Q: What does hybrid DFT (HSE06) give for Sc2TaNbN4O2 (Pm)?
A: The ΔH_f is -1.90 eV atom⁻¹.

Q: What does DFT-PBEsol give for hexagonal MoZrN2 (P-6)?
A: The ΔH_f is -1.22 eV atom⁻¹.

Task: estimate the r²SCAN+D3(BJ) result for trigonal Hf3SSe3Te2 (P3m1).
Answer: ΔH_f -1.41 eV atom⁻¹

Q: What does DFT-PBEsol give for Al2B6P2Sb5As (Cm)?
A: The ΔH_f is 0.31 eV atom⁻¹.

Q: What does hybrid DFT (HSE06) give for monoclinic CrCa5Se6 (C2/m)?
A: The ΔH_f is -1.94 eV atom⁻¹.

Q: What does DFT-PBEsol give for orthorhombic Sc4AsTeSeS (Imma) (Imma order with 100% unlike pairs)?
A: The ΔH_f is -1.59 eV atom⁻¹.

Q: What does DFT-PBEsol give for monoclinic Nb2P3 (C2/m)?
A: The ΔH_f is -0.67 eV atom⁻¹.

Q: What does DFT (LDA) give for Ni2AgCu2In (P3m1) (remark: doubtful: it includes the strain energy of another functional's geometry)?
A: The ΔH_f is 0.04 eV atom⁻¹.

Q: What does OFR2 give for tetragonal Ag3Pt (I4/mmm)?
A: The ΔH_f is 0.00 eV atom⁻¹.

Task: estimate the DFT-PBEsol result for monoclinic TiLi2Sr2Se5 (C2/m).
Answer: ΔH_f -1.49 eV atom⁻¹

Task: estimate the PET-OMat-S (machine-learned potential) result for orthorhombic Ir2Pd3RuSi3 (Ima2).
Answer: ΔH_f -0.52 eV atom⁻¹

Q: What does BEEF-vdW give for tetragonal Sn4PbS2Te3 (I4/mmm) (remark: doubtful: it includes the strain energy of another functional's geometry)?
A: The ΔH_f is -0.32 eV atom⁻¹.